First-principles data

PdNi (R-3m); DFT (PBEsol); density of states within about 0.2 eV of the Fermi level: 1.680 states/eV per atom; mean Fermi velocity: 2.752 10⁵ m/s; spin polarisation near the Fermi level: -77.36 %; largest spin moment on one atom: 0.808 μB
TaSnSe4 (C2/m), nanosheet, 2 layers; DFT (PBE); density of states within about 0.2 eV of the Fermi level: 0.278 states/eV per atom
bcc iron; PW91; density of states within about 0.2 eV of the Fermi level: 0.964 states/eV per atom; mean Fermi velocity: 4.037 10⁵ m/s; spin polarisation near the Fermi level: 46.37 %; largest spin moment on one atom: 2.212 μB [experiment: ordered moment = 2.22 μB (bcc, for Fe, polarised neutron diffraction)]
(111)-oriented L12 Fe3Ni surface, 4.0 Å film; DFT-LDA; density of states within about 0.2 eV of the Fermi level: 1.377 states/eV per atom; spin polarisation near the Fermi level: -59.12 %; largest spin moment on one atom: 2.616 μB
MgSc2Ga2 (P4/mbm), (100) surface, 10.8 Å film; DFT (r2SCAN); density of states within about 0.2 eV of the Fermi level: 0.821 states/eV per atom
WMoN (I41md); DFT (PBEsol); density of states within about 0.2 eV of the Fermi level: 0.642 states/eV per atom
Mo (Im-3m), (110) surface, 8.9 Å film; PW91; density of states within about 0.2 eV of the Fermi level: 0.987 states/eV per atom
(110)-oriented CoAl3 surface (P4/mmm), 9.7 Å film; DFT-LDA (remark: doubtful); density of states within about 0.2 eV of the Fermi level: 0.663 states/eV per atom